crystal & symmetry & system & functional & surface energy γ [J/m^2] \\
\hline
PtSbI & P21/m & (101) surface & r2SCAN+rVV10 & 0.27 \\
(100)-oriented monoclinic Ga3ScO6 surface & P2_1/m, monoclinic & - & DFT-r2SCAN & 0.68 \\
Cu6InO8 & Fm-3m & (110) surface & DFT-r2SCAN & 0.95 \\
Pd2AuAl & P4/mmm & (103) surface & DFT-r2SCAN & 1.44 \\
CaLa7Ta7SeO32 & P1 & (100) surface & DFT-r2SCAN & 0.81 \\
(111)-oriented cubic Pd7Mn surface & Fm-3m, cubic & - & DFT-r2SCAN & 1.54 \\
(001)-oriented orthorhombic ZnHf4N2 surface & Cmcm, orthorhombic & - & DFT-r2SCAN & 2.29 \\
ThCo5 & P6/mmm & (10-10) surface & DFT-r2SCAN & 1.74 \\
(111)-oriented tetragonal AlMn3 surface & I4/mmm, tetragonal & - & DFT-r2SCAN & 1.89 \\
(40-1)-oriented monoclinic Zr7Na2N10 surface & C2/m, monoclinic & - & DFT-r2SCAN & 1.19 \\
HfIrGe & Pnma & (100) surface & DFT-r2SCAN & 1.99 \\
(101)-oriented monoclinic Mg15Te4Se11 surface & P2_1, monoclinic & - & DFT-r2SCAN & 0.44 \\